bare Mo(110), surface Mo atom (bonded to 10 Mo, and to Cl of the adsorbate; level with the adsorbate-free surface's top heavy atom; one of 5 alike) beside reacted SiH2Cl2 (split into SiH2 (on Mo) and 2 × Cl (on Mo)), coverage 0.89 per nm² / r2SCAN+rVV10 (remark: other products may be lower) / shortest Mo-Mo bond distance: 2.66 Å / longest Mo–Mo bond length: 3.15 Å / distance from surface Mo to the bonded Cl atom of the adsorbate: 2.54 Å